Computed values

We ran r2SCAN on SrCoRuP2 (space group I-4m2) and found that its ratio of absorption cross-section to particle volume for a small sphere suspended in water at wavelengths of 400 to 700 nm is 19 μm²/μm³ and its ratio of absorption cross-section to particle volume for a small sphere suspended in water at wavelengths of 700 to 1350 nm is 6.4 μm²/μm³.
When CoNi2 (space group Cm) is calculated with r²SCAN with spin–orbit coupling, the magnetocrystalline anisotropy K is 1.03 MJ/m³, the magnetocrystalline energy is 0.068 meV per magnetic atom, the anisotropy field is 2.1 T, the magnetic hardness parameter √(K/(μ₀M_s²)) is 0.94, the upper limit of the energy product is 294 kJ/m³ and the spin part of the magnetisation is 1.22 T.
When CaLaNi2In4 (space group Amm2) is calculated with r2SCAN, the average Bader charge of Ca is 1.36 e, the average Bader charge of La is 1.36 e, the average Bader charge of Ni is -0.79 e and the average Bader charge of In is -0.28 e.
We ran r²SCAN+rVV10 on Cs4Ga2Se5 (space group P-1) and found that its 44 component of the elastic stiffness tensor in Voigt notation is 12.3 GPa, its 55 component of the elastic stiffness tensor in Voigt notation is 7.6 GPa, its 66 component of the elastic stiffness tensor in Voigt notation is 11.3 GPa, its 14 component of the elastic stiffness tensor in Voigt notation is -0.6 GPa, its 15 component of the elastic stiffness tensor in Voigt notation is -2.7 GPa and its 16 component of the elastic stiffness tensor in Voigt notation is -1.8 GPa.
When RbAmS2 (space group P63/mmc) is calculated with r²SCAN+rVV10, the nearest-neighbour bond length d(Am–S) is 2.81 Å and the nearest-neighbour bond length d(Rb–S) is 3.33 Å.
When CaMg2I6 (space group C2/m) is calculated with r²SCAN+rVV10, the modulus of the magnesium nuclear quadrupole coupling e²Qq/h is 0.467 MHz and the highest zero-field quadrupole resonance frequency of the Mg nuclei is 0.130 MHz.
We ran r2SCAN on La5CO4 (space group Immm) and found that its 44 component of the elastic stiffness tensor in Voigt notation is 51.1 GPa, its 55 component of the elastic stiffness tensor in Voigt notation is 83.8 GPa and its 66 component of the elastic stiffness tensor in Voigt notation is 56.0 GPa.
When lead ferrocyanide (space group P-3) is calculated with r²SCAN+rVV10, the convex hull distance ΔE_hull is 207 meV per atom, the crystal binding energy relative to isolated atoms is 5.58 eV atom⁻¹, the mass density is 4.50 g/cc and the formation energy with SOC is 0.210 eV atom⁻¹.
We ran r²SCAN+rVV10 on C10H6Br6HgN2 (space group C2/m) and found that its average Bader charge of Hg is 0.86 e, its average Bader charge of C is 0.21 e, its average Bader charge of N is -1.29 e, its average Bader charge of H is 0.13 e and its average Bader charge of Br is -0.20 e.
When LaCuGeF (space group P4/nmm) is calculated with r2SCAN, the imaginary dielectric function ε2 (interband only) at 3 eV is 10 and the imaginary dielectric function ε2 (interband only) at 5 eV is 6.2.
We ran r2SCAN on calcium metagermanate (space group I41/a) and found that its theoretical band gap is 3.4 eV.
When Zr2RuAl3 (space group P63/mmc) is calculated with r2SCAN, the unscreened Drude plasma frequency ħω_p is 2.93 eV, the smallest principal value of unscreened ħω_p is 2.14 eV, the energy of the lowest-lying plasmon is 17.67 eV, the αs (opaque sample) is 43 %, the visible light transmittance of a 10 nm film is 22 % and the hyperbolic bandwidth is 0.00 eV.
We ran r²SCAN+rVV10 on C10H12ClF6N4OPPtS (space group P-1) and found that its average Bader charge of S is 1.38 e, its average Bader charge of Cl is -0.51 e and its average Bader charge of F is -0.83 e.
We ran r2SCAN on La8Ga2Al (space group Immm) and found that its hyperbolic bandwidth is 0.00 eV and its average interband ε₂ between 800 and 2500 nm is 53.
We ran r²SCAN+rVV10 on C10H10Br6CuN2 (space group P-1) and found that its nearest-neighbour bond length d(N–H) is 1.03 Å, its nearest-neighbour bond length d(H–C) is 1.08 Å, its minimum C–C interatomic distance is 1.38 Å, its nearest-neighbour bond length d(C–Br) is 1.88 Å and its nearest-neighbour bond length d(Cu–Br) is 2.37 Å.
When TiV2AuN (space group P4/mmm) is calculated with r2SCAN, the plasma energy is 3.02 eV, the root-mean-square Fermi velocity is 3.56 ×10⁵ m/s, the λ × ρ0 is 19.9 ×10⁻¹⁶ Ω m², the min. plasma freq. is 2.70 eV, the Drude plasma energy (maximum over directions) is 3.17 eV and the resistivity–mean free path product along the best axis is 18.6 ×10⁻¹⁶ Ω m².